Computed values

## (001) scheelite-type PrAsO₄ surface, 5.7 Å slab
GGA-PBEsol results
largest atomic spin magnetic moment: 1.893 Bohr magnetons

## LaCe₃Co₂Ni₂N₂ (space group Fmmm, orthorhombic)
GGA-PBEsol results
electronic DOS in a window of about ±0.4 eV centered on the Fermi energy: 2.400 states/eV per atom
spin polarization near the Fermi level: 20.86 %
largest atomic spin magnetic moment: 0.500 Bohr magnetons
La₂CoNiN–Ce₂CoNiN mixing energy (P4/mmm endmembers as reference): 14.52 meV per atom

## CoCr2Te4 (space group C2/m), (001) surface, 11.6 Å film
r²SCAN+rVV10 results
electronic DOS in a window of about ±0.2 eV centered on the Fermi energy: 0.510 states/eV per atom
spin polarization near the Fermi level: 46.15 %
largest atomic spin magnetic moment: 3.537 Bohr magnetons

## TiPdSi (space group Pnma)
r²SCAN+D3(BJ) results
atomic volume: 14.4 Å^3/atom

## K₂H₂FeOF₅ (space group C2/c, monoclinic)
WC results
largest atomic spin magnetic moment: 4.121 Bohr magnetons

## Ir (space group C2/m, monoclinic), Nᵢ⁰ center, calculated in a cell of 27 atoms
GGA-PBEsol results
electronic DOS in a window of about ±0.4 eV centered on the Fermi energy: 0.986 states/eV per atom

## monoclinic Ba₂BiSbO₆, Ge_Bi center, 1/4 substitution
r²SCAN results
computed widest gap in the density of states around EF: 0.979 eV
computed energy gap between occupied and unoccupied states: 0.000 eV

## Fe₃Co₈NiPd (space group Cm, monoclinic)
EAM (force field) results
B0: 161 GPa